First-principles data

DD-RSH-CAM run on Si2CN4 (No. 41), silicon-site platinum (Pt_Si) finished: ZPL position for hole capture by a center of charge -2 = 4.14 eV, relaxation energy E_rel (hole capture, initial charge -2) = 0.83 eV, ⟨ħω⟩ (h⁺ capture, initial q = -2) = 98 meV, classical activation energy for non-radiative capture of a hole by the defect with charge -2 = 3.29 eV, Eem (radiative h⁺ capture, initial charge -2) = 3.31 eV, emission FWHM at 300 K for hole capture in charge state -2 = 0.69 eV
DD-RSH-CAM run on YAl3N4 (No. 8), aluminum-site gold (Au_Al), ordered compound, not a random alloy, Wyckoff site 2a, 4 × N at d_avg = 1.96 Å finished: ZPL position for hole capture by a center of charge -2 = 2.13 eV, relaxation energy E_rel (hole capture, initial charge -2) = 0.76 eV, ⟨ħω⟩ (h⁺ capture, initial q = -2) = 55 meV, classical activation energy for non-radiative capture of a hole by the defect with charge -2 = 0.62 eV, Eem (radiative h⁺ capture, initial charge -2) = 1.37 eV, emission FWHM at 300 K for hole capture in charge state -2 = 0.54 eV
r2SCAN with HSE06 band edges + a polaron self-interaction correction run on wurtzite BeO, beryllium-site calcium (Ca_Be) (remark: the carriers may be the host's own) finished: no-phonon line energy for electron trapping by the defect in charge state +1 = 8.39 eV, relaxation energy for electron capture in charge state +1 = 1.49 eV, mean energy of the phonons coupled to electron capture by a center of charge +1 = 103 meV, lower bound to the Huang-Rhys S factor for electron capture at a centre in charge state +1 = 14.5, classical barrier height Eb for radiationless electron capture at defect charge +1 = 8.02 eV, PL band width W(300 K) for electron capture by the +1 state = 0.94 eV
r2SCAN with HSE06 band edges run on ordered Hf0.5Zr0.5O2 (No. 2), manganese at an interstitial site (Mn_i), alloy with an ordered atomic arrangement (remark: a lower state may be missing) finished: no-phonon line energy for electron trapping by the defect in charge state +3 = 3.16 eV, relaxation energy for electron capture in charge state +3 = 1.10 eV, PL band width W(300 K) for electron capture by the +3 state = 0.66 eV